Simulation summary

4H-SiC (P63mc), Co on Si's site, 4H polytype, hexagonal (h) Si site, charge +1, no free-carrier scattering, 1e20 defects/cm³ by PBEsol (partly with r2SCAN force constants) + T-matrix and Boltzmann transport (remark: the same calculation in r2SCAN missed its lab check on dopants that give free carriers; from a small supercell, whose images affect the defect strongly) => mean phonon-defect scattering rate from the mass change alone (2 THz) 0.11 ns⁻¹, mean phonon-defect scattering rate from the mass change alone (3 THz) 0.66 ns⁻¹, mean phonon-defect scattering rate from the mass change alone (4 THz) 2.8 ns⁻¹, mean phonon-defect scattering rate from the mass change alone (6 THz) 42 ns⁻¹, mean phonon-defect scattering rate from the mass change alone (8 THz) 90 ns⁻¹, mean phonon-defect scattering rate from the mass change alone (12 THz) 43 ns⁻¹